First-principles data

diffusion of the pair of substitutional S and a vacancy on Si sites along the coincidence interface of Si-terminated CoSi2(111) with β-Si3N4(0001), matched at 4:1 surface cells, rotated by 0°, Si3N4 strained by -1.2% and -1.2% / PBEsol (remark: the same calculation in r2SCAN missed its lab check; an idealized interface; depends on the coverage, as the cell is narrow) / segregation energy referenced to the identical defect in bulk CoSi2 (negative values favor segregation): -0.65 eV